## amorphous indium gallium zinc oxide with an atomic ratio of In:Ga:Zn = 4:1:1, In atom (bonded to 6 O at 2.08 to 2.33 Å), defect-free, melt-quenched sample 1
r²SCAN with semicore states results
remark: such values missed their lab check, which had only other elements; a learned potential made the glass
nuclear quadrupole interaction constant C_Q(¹¹⁵In): -194 MHz

## InGaZnO4 (amorphous, quench rate = 270 K/ps), In atom (bonded to 6 O; to 5 O without the defect; 3.50 Å from the defect) at an O vacancy holding two H (charge +2; as one H on metal and a hydroxyl; the missing O was bonded to 2 Ga and 1 Zn; nearest metals Ga at 1.8 Å, Zn at 1.9 Å, Ga at 2.4 Å, In at 2.8 Å and Zn at 3.6 Å)
r2SCAN results
remark: such values missed their lab check, which had only other elements; a learned potential made the glass; includes a lasting rearrangement of the glass
nuclear quadrupole interaction constant C_Q(¹¹⁵In): -278 MHz
quadrupolar asymmetry: 0.55

## amorphous indium gallium zinc oxide with an atomic ratio of In:Ga:Zn = 10:1:1, In atom (bonded to 5 O; 3.52 Å from the defect) (the lower in coupling of 2 such) at an O vacancy holding two H (charge 0; as two H on metals; the missing O was bonded to 2 In, 1 Ga and 1 Zn; nearest metals Ga at 2.2 Å, Zn at 2.2 Å, In at 2.2 Å, In at 2.3 Å and In at 3.6 Å)
r2SCAN results
remark: such values missed their lab check, which had only other elements; a learned potential made the glass
nuclear quadrupole interaction constant C_Q(¹¹⁵In): 90 MHz
quadrupolar asymmetry: 0.45

## amorphous In-Ga-Zn oxide (In:Ga:Zn = 2:1:3), In atom (bonded to 5 O; to 6 O without the defect; 2.45 Å from the defect) at an O vacancy (charge +2; the missing O was bonded to 2 In, 1 Ga and 1 Zn; nearest metals In at 2.4 Å, In at 2.5 Å, Zn at 2.6 Å, Ga at 2.8 Å and Zn at 2.9 Å)
r2SCAN results
remark: such values missed their lab check, which had only other elements; a learned potential made the glass
nuclear quadrupole interaction constant C_Q(¹¹⁵In): -186 MHz
quadrupolar asymmetry: 0.46

## amorphous indium gallium zinc oxide with an atomic ratio of In:Ga:Zn = 2:1:1, In atom (bonded to 5 O at 2.07 to 2.18 Å), defect-free, melt-quenched sample 2
r2SCAN results
remark: such values missed their lab check, which had only other elements; a learned potential made the glass
nuclear quadrupole interaction constant C_Q(¹¹⁵In): 135 MHz
quadrupolar asymmetry: 0.48

## amorphous In2O3 (a-In2O3), In atom (bonded to 6 O at 2.10 to 2.34 Å), defect-free, melt-quenched sample 3
HSE06 on r²SCAN geometries results
remark: such values missed their lab check, which had only other elements; a learned potential made the glass
nuclear quadrupole interaction constant C_Q(¹¹⁵In): 158 MHz